DFT results

r2SCAN + T-matrix and Boltzmann transport gives Co incorporated on the Al sublattice in corundum (aluminum oxide) (neutral defect, directionally averaged) (remark: this method missed its lab check) a critical defect density n_c for a 10% loss of lattice thermal conductivity (LTC) at 300 K of 1.5e+20 cm^-3.
PBEsol (partly with r2SCAN force constants) + T-matrix and Boltzmann transport predicts that Si in an interstitial position in cubic C (carbon) (space group Fd-3m) (-1 charge state with 1 unpaired e⁻, excluding scattering by free carriers) (remark: the same calculation in r2SCAN missed its lab check on dopants that give free carriers; leaves out scattering by the defect's spin or reorientation; from a small supercell, whose images affect the defect strongly) has a critical defect density n_c for a 10% loss of lattice thermal conductivity (LTC) at 300 K of 1.2e+18 cm^-3 and a critical defect density n_c for a 50% loss of lattice thermal conductivity (LTC) at 300 K of 1.7e+19 cm^-3.
PBEsol (partly with r2SCAN force constants) + T-matrix and Boltzmann transport gives a vacancy on Ga's site in beta-Ga2O3 (space group C2/m) (tetrahedral Ga site, charge -3, no free-carrier scattering, averaged over directions) (remark: the same calculation in r2SCAN missed its lab check on dopants that give free carriers; the defect's scattering is probably a little low; the change in the bonds probably reaches beyond the atoms calculated; a lower structure may have been missed; this charge state may not be the stable one) a critical defect density n_c for a 10% loss of lattice thermal conductivity (LTC) at 300 K of 2.5e+19 cm^-3 and a critical defect density n_c for a 50% loss of lattice thermal conductivity (LTC) at 300 K of 3.7e+20 cm^-3.
r2SCAN + T-matrix and Boltzmann transport predicts that N incorporated on the O sublattice in rhombohedral ZnInGaO4 (indium gallium zinc oxide) (space group R3m) (uncharged defect, 1 unpaired electron, oxygen position with 3 Ga and 1 Zn in the first shell, ordered lattice, mean over crystal directions) (remark: this method missed its lab check; leaves out scattering by the defect's spin or reorientation; the real, disordered material conducts heat much less well) has a critical defect density n_c for a 10% loss of lattice thermal conductivity (LTC) at 300 K of 6.7e+20 cm^-3.
PBEsol (partly with r2SCAN force constants) + T-matrix and Boltzmann transport predicts that H on N's site in beta-Si3N4 (space group P63/m) (2c (on the threefold axis) N site, neutral, H relaxed off the site, averaged over directions) (remark: the same calculation in r2SCAN missed its lab check; this method makes the pure crystal's conductivity far too high; a defect's relative effect may be much too large; rough, as an atom is too loosely held to be harmonic) has a critical defect density n_c for a 10% loss of lattice thermal conductivity (LTC) at 300 K of 4.1e+18 cm^-3 and a critical defect density n_c for a 50% loss of lattice thermal conductivity (LTC) at 300 K of 5.4e+19 cm^-3.
PBEsol (partly with r2SCAN force constants) + T-matrix and Boltzmann transport gives a vacancy on As's site in zinc-blende GaAs (space group F-43m) (charge +1, no free-carrier scattering) (remark: the same calculation in r2SCAN missed its lab check on dopants that give free carriers; the defect's scattering is probably a little low; a lower structure may have been missed; this charge state may not be the stable one) a critical defect density n_c for a 10% loss of lattice thermal conductivity (LTC) at 300 K of 2.3e+18 cm^-3 and a critical defect density n_c for a 50% loss of lattice thermal conductivity (LTC) at 300 K of 4.4e+19 cm^-3.
PBEsol (partly with r2SCAN force constants) + T-matrix and Boltzmann transport predicts that F incorporated on the O sublattice in alpha-beryllium oxide (defects of charge +1, no scattering by free electrons or holes, mean over crystal directions) (remark: the same calculation in r2SCAN missed its lab check on dopants that give free carriers; the defect's scattering is probably a little low) has a critical defect density n_c for a 10% loss of lattice thermal conductivity (LTC) at 300 K of 1.9e+19 cm^-3 and a critical defect density n_c for a 50% loss of lattice thermal conductivity (LTC) at 300 K of 2.5e+20 cm^-3.
PBEsol (partly with r2SCAN force constants) + T-matrix and Boltzmann transport gives Al on B's site in zinc-blende BP (space group F-43m) (neutral) (remark: the same calculation in r2SCAN missed its lab check) a critical defect density n_c for a 10% loss of lattice thermal conductivity (LTC) at 300 K of 2.9e+18 cm^-3 and a critical defect density n_c for a 50% loss of lattice thermal conductivity (LTC) at 300 K of 7e+19 cm^-3.
r2SCAN + T-matrix and Boltzmann transport predicts that substitutional Br in diamond-cubic germanium (q = +1, without phonon-carrier scattering) (remark: this method missed its lab check on dopants that give free carriers; rough, as its electronic state depends on the k-points; rough, as an atom is too loosely held to be harmonic) has a critical defect density n_c for a 10% loss of lattice thermal conductivity (LTC) at 300 K of 4.3e+18 cm^-3 and a critical defect density n_c for a 50% loss of lattice thermal conductivity (LTC) at 300 K of 8.1e+19 cm^-3.
r2SCAN + T-matrix and Boltzmann transport gives F incorporated on the As sublattice in zinc blende boron arsenide (+1 charge state, 1 unpaired spin, F displaced from the lattice site on relaxation, without phonon-carrier scattering) (remark: this method missed its lab check on dopants that give free carriers; leaves out scattering by the defect's spin or reorientation) a critical defect density n_c for a 10% loss of lattice thermal conductivity (LTC) at 300 K of 2.7e+17 cm^-3 and a critical defect density n_c for a 50% loss of lattice thermal conductivity (LTC) at 300 K of 2.7e+18 cm^-3.
r2SCAN + T-matrix and Boltzmann transport predicts that Ba incorporated on the Ga sublattice in wurtzite gallium nitride (defects of charge -1, no scattering by free electrons or holes, mean over crystal directions) (remark: this method missed its lab check on dopants that give free carriers; the defect's scattering is probably a little low) has a critical defect density n_c for a 10% loss of lattice thermal conductivity (LTC) at 300 K of 1.9e+18 cm^-3 and a critical defect density n_c for a 50% loss of lattice thermal conductivity (LTC) at 300 K of 3.9e+19 cm^-3.
r2SCAN + T-matrix and Boltzmann transport predicts that C incorporated on the O sublattice in cubic MgO (magnesium oxide) (space group Fm-3m) (q = +4, C displaced from the lattice site on relaxation, similar to a vacancy–interstitial complex, without phonon–carrier scattering) (remark: this method missed its lab check on dopants that give free carriers; the defect's scattering is probably a little low) has a critical defect density n_c for a 10% loss of lattice thermal conductivity (LTC) at 300 K of 1.3e+19 cm^-3 and a critical defect density n_c for a 50% loss of lattice thermal conductivity (LTC) at 300 K of 1.8e+20 cm^-3.
HSE06 (partly with r2SCAN force constants) + T-matrix and Boltzmann transport gives Cd incorporated on the Zn sublattice in cubic ZnTe (zinc telluride) (space group F-43m) (neutral charge state) (remark: the same calculation in r2SCAN missed its lab check; a lower structure may have been missed; this charge state may not be the stable one) a critical defect density n_c for a 10% loss of lattice thermal conductivity (LTC) at 300 K of 4.7e+19 cm^-3 and a critical defect density n_c for a 50% loss of lattice thermal conductivity (LTC) at 300 K of 8e+20 cm^-3.
PBEsol (partly with r2SCAN force constants) + T-matrix and Boltzmann transport predicts that Ca incorporated on the C sublattice in 3C-silicon carbide (space group F-43m) (+3 charge state, 1 unpaired spin, Ca displaced from the lattice site on relaxation, without phonon-carrier scattering) (remark: the same calculation in r2SCAN missed its lab check on dopants that give free carriers; the defect's scattering is probably a little low; leaves out scattering by the defect's spin or reorientation; may not be converged in the phonon mesh; from a small supercell, whose images affect the defect strongly) has a critical defect density n_c for a 10% loss of lattice thermal conductivity (LTC) at 300 K of 2e+18 cm^-3 and a critical defect density n_c for a 50% loss of lattice thermal conductivity (LTC) at 300 K of 3.3e+19 cm^-3.
r2SCAN + T-matrix and Boltzmann transport gives N in an interstitial position in diamond cubic silicon (charge state q = 0, spin S = 1/2) (remark: this method missed its lab check; leaves out scattering by the defect's spin or reorientation) a critical defect density n_c for a 10% loss of lattice thermal conductivity (LTC) at 300 K of 1e+19 cm^-3 and a critical defect density n_c for a 50% loss of lattice thermal conductivity (LTC) at 300 K of 2e+20 cm^-3.
HSE06 (partly with r2SCAN force constants) + T-matrix and Boltzmann transport predicts that W incorporated on the Al sublattice in wurtzite aluminum nitride (defects of charge +3, no scattering by free electrons or holes, mean over crystal directions) (remark: the same calculation in r2SCAN missed its lab check on dopants that give free carriers; the defect's scattering is probably a little low) has a critical defect density n_c for a 10% loss of lattice thermal conductivity (LTC) at 300 K of 1.4e+18 cm^-3 and a critical defect density n_c for a 50% loss of lattice thermal conductivity (LTC) at 300 K of 2.4e+19 cm^-3.